| Crystal | Space group | System | Method | Remark | Result |
|---|---|---|---|---|---|
| a-SiO2 slab with 4.1 surface OH per nm² | - | reaction [C4H7O2]* + Mo(CO)6 → [C4H7O2]Mo(CO)5* + CO at a full inhibitor layer of butanoic acid (bound by nPrCOOH + OH* → C4H7O2* + H2O; 3.4 per nm²), lateral cell area 1.45 nm², under 10 Pa of gas | transition-state theory on optB88-vdW//r²SCAN+rVV10 | not checked against measurements; an unconfirmed saddle; one patch of a glass that a learned potential made; the slab has a lower form; with estimated vibrations | kB T² d ln k/dT for the reaction from the adsorbed state at 250 °C 0.85 eV; decadic logarithm of the rate coefficient in s⁻¹ for reaction out of the adsorbed state at 250 °C 4.6; log10(k_rev/s⁻¹) at 250 °C 11.6; log10 of the reaction probability per surface collision at 250 °C -5.8 |
| gaseous OsH | - | name: osmium monohydride | binary-encounter-Bethe (BEB) theory on Hartree-Fock orbitals with an ωB97M-V threshold | not checked against measurements; Hartree-Fock's electronic state may differ from DFT's | total electron ionization (EI) cross-section maximum 6.55 Å²; energy of the electron-impact ionisation cross-section maximum 62 eV |
| clean Cu(111) compared with amorphous HfO2 with an OH density of 6.7 nm⁻² | - | initial uptake of (cyclopentadienyl)tris(dimethylamido)hafnium after the inhibitor methanethiol (100 Pa; a full layer wherever it stays), P_prec = 10 Pa | transition-state theory on optB88-vdW//r²SCAN+rVV10 (no better than guessing on published processes) | r2SCAN+rVV10 missed its lab check on sticking probabilities; first steps on ideal surfaces, not a film's selectivity; one patch of a glass that a learned potential made; the limits are for a further step that takes 1 s or no time; this approach missed its lab check on selectivity; uptake on HfO2 may be too low | lower limit of the common logarithm of the Cu(111)-to-HfO2 uptake-rate ratio at 150 °C -16.0; orders of magnitude by which uptake on Cu(111) is faster than on HfO2 at 150 °C, upper limit -3.9 |
| MoN | Pnma, #62 | ruthenium diffusion via vacancies, Mo-site substitution plus Mo vacancy, b < c < a cell convention | PBEsol on r²SCAN geometries | not checked against measurements; the perfect host can distort, which makes this less sure | solute–vacancy binding energy (positive = attractive) 0.26 eV |
| the reaction SiClF* → SiCl* + F* on Si-terminated PtSi(011) (axes b < a < c) | - | - | rev-vdW-DF2 | this method missed its lab check | Ea from the adsorbed reactant 0.63 eV |
| (001)-oriented polar orthorhombic Hf0.5Zr0.5O2 (space group Pca2_1) between short-circuited (110)-oriented molybdenum electrodes | - | 8 cation planes thick, ordered alloy, bcc Mo strained to fit the film, abrupt single-domain model, polarization counted from cubic fluorite, with Y in place of all the outermost cations and 1/2 O removed for each outermost cation at its top interface, at the bottom electrode | LDA on r²SCAN+rVV10 geometries | the same calculation in r2SCAN+rVV10 missed its lab check; includes any change in the interface's bonding | ΔφBn on switching P from pointing toward the electrode to pointing away from it 0.15 eV |
| 4H-SiC | P6_3mc, #186 | complex formed by silicon-site titanium and a carbon antisite on the silicon site, 4H polytype, charge 0, C1 symmetry, local vibrational mode: the 5th highest of 5 found about its light atoms, mostly of atoms other than the defect's C, in a phonon gap | r2SCAN | its lab check passed, but had no case like this; the defect has a further local mode, which wasn't calculated | harmonic vibrational frequency shift on substituting ¹³C for the defect's ¹²C -2.4 cm⁻¹; harmonic frequency shift on substituting ¹³C for ¹²C at a neighbouring site 1.70 Å from the defect C atom -13.8 cm⁻¹ |
| α-Al2O3 (surface orientation (0001), no adsorbates) | - | ordered monolayer of the thiol C11H24S (R-SH → RS* + H*, R = undecyl, H* on a surface anion), packing density 3.41 molecules/nm², 2 per supercell | r²SCAN+rVV10 on rev-vdW-DF2 geometries | this kind of calculation missed its lab check; such changes were mostly too negative | coating-induced work function change Δφ from the vacuum level shift under flat-band conditions 1.06 eV |
| interstitial O in amorphous InGaZnO4 | - | at a site where it rests at charge 0 as a peroxide ion, with O bonded to In at 2.24 Å, In at 2.25 Å, In at 2.30 Å, and O bonded to Ga at 2.09 Å, Ga at 2.32 Å | r2SCAN | a learned potential made the glass; not checked against measurements, and a related check on crystals missed; a single hole may be bound too weakly; one site in one model | effective two-electron correlation energy (U_eff) -0.10 eV |
| gas-phase reaction SiMe3(NEtMe) → SiMe2(NEtMe) + Me | - | - | PBE0-D3(BJ) | - | bond dissociation enthalpy, ΔH_298 363.9 kJ/mol; molar reaction entropy Δ_rS_m at 298 K and 1 bar 166 J/(mol K) |
| diamond cubic Si | Fd-3m | Ta on Si's site, charge +1, Ta relaxed off the site, no free-carrier scattering, 1e20 defects/cm³ | PBEsol (partly with r²SCAN force constants) + T-matrix and Boltzmann transport | the same calculation in r2SCAN missed its lab check on dopants that give free carriers; from a small supercell, whose images affect the defect strongly | mean defect-induced phonon scattering rate at 1 THz 1.7 ns⁻¹; mean defect-induced phonon scattering rate at 1.5 THz 18 ns⁻¹; mean defect-induced phonon scattering rate at 2 THz 320 ns⁻¹; mean defect-induced phonon scattering rate at 3 THz 190 ns⁻¹; mean defect-induced phonon scattering rate at 4 THz 150 ns⁻¹; mean defect-induced phonon scattering rate at 6 THz 150 ns⁻¹ |
| Ge(100)-(2×1) with two H per dimer, one on each dimer atom | - | reaction Ge-H* + PH3 → Ge-PH2* + H2, lateral cell area 1.28 nm², under 10 Pa of gas | transition-state theory on r²SCAN+rVV10 | this method missed its lab check on sticking probabilities; with estimated vibrations | log10 of net reaction events per site per second at 150 °C, disregarding competing reactions -20.3; log10 of net reaction events per site per second at 250 °C, disregarding competing reactions -16.1; log10 of net reaction events per site per second at 350 °C, disregarding competing reactions -13.3; log10 of net reaction events per site per second at 450 °C, disregarding competing reactions -11.2 |
| gas-phase reaction RhCp(chd) → RhCp + chd | - | chd: 1,3-cyclohexadiene | a collision-limit estimate on ωB97M-V//PBE0-D3(BJ) | not checked against measurements; unsure, as CCSD(T) disagrees | common logarithm of an upper bound on the high-pressure-limit rate constant in s⁻¹ at 200 °C -13.8; common logarithm of an upper bound on the high-pressure-limit rate constant in s⁻¹ at 300 °C -7.9; common logarithm of an upper bound on the high-pressure-limit rate constant in s⁻¹ at 400 °C -3.7 |
| clean (100)-oriented TiN surface | - | F atom (bonded to C; one of 6 alike) of intact adsorbed hexafluoroacetylacetone (enol), 0.86 nm⁻² coverage | RPBE ΔSCF on r²SCAN+rVV10 geometries | its lab check passed, but had no case like this; at best metastable, as a reacted form is lower | F 1s BE (vs. EF, one-point calibration to experiment) 687.95 eV |
| the gas-phase reaction AlH2(NEt2) → AlH + HNEt2 | - | - | PBE0-D3(BJ) | - | size of the imaginary frequency along the reaction coordinate at the transition state 1410 cm⁻¹; breaking Al-H bond length in the transition state 1.693 Å; breaking Al-N bond length in the transition state 1.912 Å; forming N-H bond length in the transition state 1.491 Å |
| gaseous Rh(PMe3) | - | name: (trimethylphosphine)rhodium | ωB97X-D3(BJ) | - | zero-point vibrational energy 3.138 eV |
| bare (110) face of tungsten | - | pentakis(dimethylamido)tantalum adsorbed on a full inhibitor layer of acetic acid (bound by AcOH → C2H3O2* + ½ H2; 7.4 per nm²), less one molecule per cell,, 1.48 nm² of surface per supercell | transition-state theory on optB88-vdW//r²SCAN+rVV10 | not checked against measurements; with estimated vibrations | base-10 logarithm of the rate constant for desorption of the intact molecule in s⁻¹ at 150 °C 11.4; base-10 logarithm of the rate constant for desorption of the intact molecule in s⁻¹ at 250 °C 13.0 |
| o-Hf0.5Zr0.5O2(100) on a-Al2O3 | - | Zr atom (bonded to 7 O at 2.04 to 2.29 Å; 6.4 Å into the orthorhombic Hf0.5Zr0.5O2 from the interface) in a stack | PBEsol ΔSCF on HSE06 geometries | atoms' shifts narrowly missed their lab check; one small model of the interface; the alloy is an ordered stand-in | Zr 3d CLS (ref. mean BE inside o-Hf0.5Zr0.5O2) -0.09 eV; initial-state part of the Zr 3d shift (relative to the mean line inside the orthorhombic Hf0.5Zr0.5O2) -0.08 eV; final-state (screening) part of the Zr 3d shift (relative to the mean line inside the orthorhombic Hf0.5Zr0.5O2) -0.01 eV |
| amorphous Si3N4, surface groups: 4.3 NH2/nm² + 4.3 NH/nm² | - | reaction [C2H2N3]* + HfCl4 → Cl* + [C2H2N3]HfCl3 at a full inhibitor layer of 1,2,4-triazole (bound by triazole + NH2* → C2H2N3* + NH3; 3.4 per nm²), less one molecule per cell,, lateral cell area 1.16 nm², under 10 Pa of gas | transition-state theory on ωB97M-V//r²SCAN+rVV10 | not checked against measurements; from a constrained structure, not a true saddle; its edge-sharing tetrahedra may be unusually reactive; one patch of a glass that a learned potential made; the slab has a lower form; with estimated vibrations | kB T² d ln k/dT for the reaction from the adsorbed state at 250 °C 2.31 eV; decadic logarithm of the rate coefficient in s⁻¹ for reaction out of the adsorbed state at 250 °C -9.1; log10(k_rev/s⁻¹) at 250 °C 5.3; log10 of the reaction probability per surface collision at 250 °C -4.4 |
| layered hexagonal (held flat) Al0.67Sc0.33N with Ga on 8.33% of the cation sites | - | clamped to the wurtzite phase's (0001) plane at +1% biaxial strain, one quasi-random Al28Sc16Ga4N48 cell | HSE06 on r²SCAN+rVV10 geometries | not checked against measurements | energy difference from the wurtzite film, E − E_film(wurtzite) 184.5 meV per formula unit |
| a-Ta2O5 slab with 4.7 surface OH per nm² | - | reaction O-H* + Mo(C6H6)2 → O-Mo(C6H6)(C6H6·H)*, 1.27 nm² of surface per supercell | HSE06-D3(BJ)//r²SCAN+rVV10 | r2SCAN+rVV10 missed its lab check on barriers; a lower path may exist; a structure isn't fully relaxed; one patch of a glass that a learned potential made; the slab has a lower form | ΔETS (vs. separated reactants) -0.13 eV |
| amorphous InGaZnO_x (In/Ga/Zn molar ratio 1/1/4) | - | O atom (bonded to 1 Ga and 2 Zn; 1.95 Å from the defect) at an O vacancy holding two H (charge +2; as one H on metal and a hydroxyl; the missing O was bonded to 1 In and 3 Zn; nearest metals Zn at 1.9 Å, Zn at 2.0 Å, Zn at 2.4 Å, In at 2.6 Å and Ga at 3.1 Å) | r2SCAN | such values missed their lab check; a learned potential made the glass | ¹⁷O quadrupolar coupling constant C_Q -3.57 MHz; electric field gradient asymmetry parameter 0.55 |
| wz-Al0.75Sc0.25N with a cation-site La concentration of 8.33% | - | single-domain (0001) epitaxial film, +2% biaxial strain, alloy modeled by one Al32Sc12La4N48 SQS | r²SCAN+rVV10 | not checked against measurements | piezoelectric tensor component e33 2.76 C/m²; piezoelectric tensor component e31 -0.61 C/m²; piezoelectric tensor component e15 -0.31 C/m²; e31,eff of a substrate-clamped thin film -2.22 C/m² |
| amorphous Ga-Zn mixed oxide with a molar Ga-to-Zn ratio of 1:5 | - | Ga atom (bonded to 4 O at 1.83 to 1.93 Å), quenched structure 1, no defects | HSE06 on r²SCAN geometries | such values missed their lab check; a learned potential made the glass; the sign means little, as η is near 1 | gallium-71 quadrupolar coupling C_Q 14.2 MHz |
| SiH2OCH(CH2N(CH3)2)(CH3) surface species on nickel (111) | - | - | rev-vdW-DF2 | - | q_Bader(ads) 0.32 e; ΔΦ (after minus before adsorption) at one adsorbate per 0.85 nm² -1.45 eV; highest harmonic vibrational frequency of the adsorbate 3031 cm⁻¹ |
| amorphous In-Zn mixed oxide with a molar In-to-Zn ratio of 1:5 | - | O atom (bonded to 1 In and 3 Zn at 1.88 to 2.19 Å), quenched structure 1, no defects | LAK on r²SCAN geometries | such values missed their lab check; a learned potential made the glass | ¹⁷O quadrupolar coupling constant C_Q -2.98 MHz |
| the reaction BHN(C(CH3)(NCH3))(CH3)* → BN(C(CH3)(NCH3))(CH3)* + H* on Co(0001) | - | - | harmonic transition-state theory on r²SCAN+rVV10//rev-vdW-DF2 | the same calculation in rev-vdW-DF2 missed its lab check on barriers | common logarithm of the rate constant of the back reaction in s⁻¹ per site, at 300 °C and unit coverages 6.3 |
| a free-standing (010) film of 6 cation layers cut from monoclinic (P21/c) HfO2 | - | with 1 × (3 O replaced by 2 N) on each face per 26 Å² cell | one-shot HSE06 on r²SCAN+rVV10 orbitals and geometries | not checked against measurements; the k-mesh can miss a band edge | mean IE of the two faces 7.95 eV; E_vac − E_CBM averaged over both faces 4.24 eV; computed energy gap (counting any surface states) 3.71 eV |
| 3C-GaP | - | gallium-site antimony | r²SCAN with HSE06 band edges | - | ε(2+/+) − Ev 0.92 eV; Ec − ε(2+/+) 1.34 eV; ε(+/0) − Ev 1.36 eV; Ec − ε(+/0) 0.90 eV; ε(0/−) − Ev 2.14 eV; Ec − ε(0/−) 0.12 eV |
| reaction Ir(acac)3(g) + 45/4 O2(g) → Ir(s) + 9 CO2(g) + 6 CO(g) + 6 H2(g) + 9/2 H2O(g) | - | acac: acetylacetonate | ωB97M(2) with measured sublimation enthalpies | the same calculation in ωB97M-V missed its lab check | ΔrH(298 K) -42.21 eV |
| AlTi | P4/mmm, #123 | nitrogen interstitial, most favorable position, N surrounded by 2 Al and 4 Ti atoms, with respect to N in gaseous N2 | RPBE on rescaled r²SCAN geometries | not checked against measurements; run without spin, though r2SCAN would give the crystal moments | energy of solution ΔE_sol (ZPE not included) -1.68 eV; solution energy with zero-point vibrational energy (ZPVE) evaluated at the r2SCAN level -1.66 eV |
| Ta(CH3O)3 adsorbed on N-terminated ε-TaN(10-11) | - | - | rev-vdW-DF2 | this method missed its lab check | formation energy ΔEf with respect to solid tantalum and gaseous CH4, H2O and H2 -1.86 eV |